compound; system; theory; remark; result
bare, unpassivated (0001) surface of the α polymorph of Al₂O₃; "surface Al atom (bonded to 3 O, and to C of the adsorbate; 0.4 Å above the adsorbate-free surface's top heavy atom; one of 2 alike) beside intact adsorbed AlMe2(OiPr), surface coverage 0.73 nm⁻²"; PBEsol ΔSCF on r²SCAN+rVV10 geometries; "its lab check passed, but had no case like this; its calibration, in a metal, may not carry over; at best metastable, as a reacted form is lower"; BE(Al 2p3/2) relative to E_vac of the surface prior to adsorption (single-line experimental calibration) 78.73 eV
clean NiAl(110); "surface Al atom (bonded to 6 Ni and 4 Al, and to Cl of the adsorbate; 0.1 Å above the adsorbate-free surface's top heavy atom) beside intact adsorbed MoOCl4, surface coverage 1.08 nm⁻²"; r²SCAN ΔSCF on r²SCAN+rVV10 geometries; "its lab check passed, but had no case like this; may be in another magnetic state; its calibration, in a metal, may not carry over; at best metastable, as a reacted form is lower"; Al 2p3/2 core-level binding energy relative to EF (calibrated against one experimental peak) 72.81 eV
AlN(10-10), with one F on each top Al and one H on each top N; -; HSE06 ΔSCF on r²SCAN+rVV10 geometries; "its lab check passed, but had no case like this; its calibration, in a metal, may not carry over"; Al 2p3/2 core-electron binding energy (CEBE) in the slab interior at ~6 Å depth, referred to vacuum and anchored to one measured line 80.03 eV
clean RuAl(110); "surface Al atom (bonded to 6 Ru and 3 Al, and to 2 C and Ru of the adsorbate; 0.1 Å below the adsorbate-free surface's top heavy atom) beside intact adsorbed tricarbonyl(2,3-dimethylbutadiene)ruthenium, surface coverage 1.00 nm⁻²"; RPBE ΔSCF on r²SCAN+rVV10 geometries; "its lab check passed, but had no case like this; its calibration, in a metal, may not carry over; at best metastable, as a reacted form is lower"; Al 2p3/2 core-level binding energy relative to EF (calibrated against one experimental peak) 72.43 eV
bare Al(111); "surface Al atom (bonded to 7 Al, and to Cl and Mo of the adsorbate; 0.3 Å above the adsorbate-free surface's top heavy atom) beside the adsorbed product of the step MoCl5 → MoCl4* + Cl*, coverage 0.91 per nm²"; r²SCAN ΔSCF on r²SCAN+rVV10 geometries; "its lab check passed, but had no case like this; the product may have lower forms"; "Al 2p3/2 core-level binding energy relative to EF (calibrated against one experimental peak) 73.19 eV; Al 2p3/2 chemical shift referenced to the substrate's own Al 2p3/2 line 0.54 eV; initial-state contribution to the substrate-referenced aluminum 2p3/2 binding-energy shift 0.49 eV; final-state term of ΔEB(Al 2p3/2) relative to the substrate peak 0.05 eV"
0.5 ML O(3-fold hollow)/Mo(110)-(2×1); Al atom (bonded to 3 Cl, and to O of the surface) of intact adsorbed AlCl3, surface coverage 0.89 nm⁻²; r²SCAN ΔSCF on r²SCAN+rVV10 geometries; "its lab check passed, but had no case like this; its calibration, in a metal, may not carry over; at best metastable, as a reacted form is lower"; Al 2p3/2 core-level binding energy relative to EF (calibrated against one experimental peak) 75.11 eV